According to r2SCAN, Al-site In in the core of the 90° Al-core Shockley partial in cubic aluminum arsenide AlAs (No. 216) (Burgers vector 1/6⟨112⟩, line along ⟨110⟩, glide plane (111), core structure: glide set, with the double-period reconstruction, one defect per 16.1 Å of line) (remark: this method missed its lab check in Si) has a binding energy to the dislocation in charge state 0 (positive = attractive) of 0.35 eV.

At the r2SCAN level, substitutional Be on the Ga site at the Ga core of a Lomer dislocation in cubic gallium arsenide GaAs (No. 216) (Burgers vector 1/2⟨110⟩, line along ⟨110⟩, glide plane (001), core structure: 5/7 ring, one defect per 16.0 Å of line) (remark: this method missed its lab check in Si; may be much too strong, as the cell's other dislocations add to the shear; includes the potential of a charged line, which depends on the cell; the crystal between the cell's cores is strongly sheared) shows a dislocation binding energy for a Fermi level 0.24 eV above the valence band maximum, positive if attractive of 0.08 eV and a dislocation binding energy for a Fermi level 0.37 eV above the valence band maximum, positive if attractive of -0.04 eV.

According to r2SCAN, Sc_Si at the C-core Lomer edge dislocation in cubic SiC (No. 216) (Burgers vector 1/2⟨110⟩, line along ⟨110⟩, glide plane (001), core structure: 5/7 ring, one defect per 12.3 Å of line) (remark: this method missed its lab check in Si; the crystal between the cell's cores is strongly sheared) has a binding energy to the dislocation in charge state -1 (positive = attractive) of 2.72 eV.

According to dielectric-dependent r2SCAN hybrid on r2SCAN geometries, Ru substituting for Si at the 90° Shockley partial in cubic Si (No. 227) (Burgers vector 1/6⟨112⟩, line along ⟨110⟩, glide plane (111), core structure: glide set, with the single-period reconstruction, one defect per 15.4 Å of line) (remark: the same calculation in r2SCAN missed its lab check) has a binding energy to the dislocation in charge state 0 (positive = attractive) of 0.65 eV.